First-principles data

orthorhombic Fe₂Pd₃Au (Cmmm, no. 65)
functional: EAM (force field)
shear modulus (Hill average): 52.49 GPa
Young's modulus (Hill average): 143.6 GPa
Poisson's ratio (Hill average): 0.368
longitudinal speed of sound in a polycrystal: 4.519 km/s
transverse speed of sound in a polycrystal: 2.064 km/s
elastic Debye temperature: 286.6 K

monoclinic YFeC₂ (Cc, no. 9)
functional: r2SCAN
density of states within about 0.4 eV of the Fermi level: 0.548 states/eV per atom

tetragonal TlRbLi₂Se₂ (P4mm, no. 99)
functional: MACE-MPA-0 (machine-learned potential)
formation energy: -1.01 eV/atom

orthorhombic HgSnSe (Cmme, no. 67)
functional: r2SCAN-L
density of states within about 0.4 eV of the Fermi level: 0.149 states/eV per atom

orthorhombic BaSrAg₄Pd₂ (Amm2, no. 38), periodic 1/1 multilayer
functional: vdW-DF2
density of states within about 0.4 eV of the Fermi level: 0.362 states/eV per atom

tetragonal MgHfZrPd (P4mm, no. 99)
functional: LDA
remark: doubtful: it includes the strain energy of another functional's geometry
formation energy: -0.39 eV/atom

orthorhombic ZrHfSi₂ (Pmn2₁, no. 31)
functional: rev-vdW-DF2
density of states within about 0.4 eV of the Fermi level: 0.301 states/eV per atom

tetragonal Zr₈FeNiCo₂ (P422, no. 89), periodic 1/1 multilayer
functional: MACE-MPA-0 (machine-learned potential)
shear modulus (Hill average): 25.17 GPa
Young's modulus (Hill average): 70.54 GPa
Poisson's ratio (Hill average): 0.401
longitudinal speed of sound in a polycrystal: 4.614 km/s
transverse speed of sound in a polycrystal: 1.873 km/s
elastic Debye temperature: 238.5 K

rhombohedral La₂AlFeO₆ (R-3m, no. 166), periodic 2/2 multilayer
functional: PBEsol
formation energy: -2.95 eV/atom

orthorhombic Cr₄Fe₂AlGa (Pmmn, no. 59), periodic 2/2 multilayer
functional: PBEsol
volume: 11.3 Å³/atom

hexagonal Rh₃Fe (P6₃/mmc, no. 194)
functional: PBEsol
density of states within about 0.4 eV of the Fermi level: 1.286 states/eV per atom
spin polarisation near the Fermi level: 33.12 %
largest spin moment on one atom: 2.744 μB

trigonal PdRu (P-3m1, no. 164), periodic 2/2 multilayer
functional: HSE06
density of states within about 0.4 eV of the Fermi level: 0.810 states/eV per atom